Computed values

Q: What does r2SCAN+rVV10 give for orthorhombic MoGeBi [Pnma, #62]?
A: The mean atomic volume is 21.2 Å3/atom.

Experimentally, PtS (P42/mmc) has a cohesive energy of 921 kJ/mol (heats of formation). Experimentally, PtS (cooperite, P42/mmc) has a density of 10.292 g/cm³ (from unit cell).
Q: What does r2SCAN+rVV10 give for PtS [R-3m]?
A: The density is 10.06 g/cm^3, the cohesive energy Ec is 4.88 eV per atom and the DOS at EF is 0.521 per eV per atom.

Task: estimate the r2SCAN result for SrAlSbO4 [Pccn].
Answer: theoretical smallest valence-to-conduction band separation at the same k-point 2.53 eV

Q: What does PBEsol give for cubic cobalt aluminum sulfide (Co₂AlS₄) [Fd3̄m, #227]?
A: The net magnetization is 0.00 μB per atom.

Q: What does r2SCAN+rVV10 give for orthorhombic Sc-Hg-Sn compound ScHg₂Sn [Cmcm, #63]?
A: The mean atomic volume is 21.8 Å3/atom.

Q: What does r2SCAN give for cubic cobalt nickel silicide (Co₃NiSi₈) [Pm3̄m, #221]?
A: The mean atomic volume is 12.6 Å3/atom.

Task: estimate the r2SCAN+rVV10 result for Cr2SiOSe4 [C2/m].
Answer: maximum atomic magnetic moment μ_max 2.86 μ_B, Js 0.00 T and min(E_non-FM) − EFM -8 meV per magnetic atom

Q: What does r2SCAN+rVV10 give for the (121) face of orthorhombic LaTaON₂ [Imma, #74]?
A: The ionization potential is 4.90 eV.

Q: What does r2SCAN give for LaGa2Al2 [I4/mmm]?
A: The shear modulus G is 37 GPa and the Young's modulus (Y) is 96 GPa.

Task: estimate the r2SCAN+rVV10 result for monoclinic silver copper selenide (AgCu₂Se₂) [P2₁/c, #14].
Answer: E_form -0.12 eV per atom

Task: estimate the r2SCAN result for monoclinic zirconium titanium nitride (Zr₃TiN₅) [C2/m, #12].
Answer: mean atomic volume 11.6 Å3/atom

Task: estimate the r2SCAN result for tetragonal Ta-Ni compound Ta₃Ni₄ [I4/mmm, #139].
Answer: density 13.49 g/cm^3, cohesive energy Ec 6.34 eV per atom and DOS at EF 0.467 per eV per atom

Task: estimate the r2SCAN result for orthorhombic Ba-Cu-Ga compound BaCu₃Ga₅ [Imm2, #44].
Answer: net magnetization 0.00 μB per atom

Q: What does r2SCAN give for trigonal magnesium tin boride (Mg₁₃Sn₃B₇) [P3̄, #147]?
A: The net magnetization is 0.00 μB per atom.

Task: estimate the r2SCAN+rVV10 result for monoclinic LaAlSiS₅ [P2₁/c, #14].
Answer: density 3.47 g/cm^3, formation energy with respect to competing phases 31 meV atom⁻¹ and cohesive energy Ec 5.00 eV per atom

Task: estimate the r2SCAN result for monoclinic tantalum niobium oxide (Ta₂NbO₈) [C2/m, #12].
Answer: shear modulus G 67 GPa and Young's modulus (Y) 180 GPa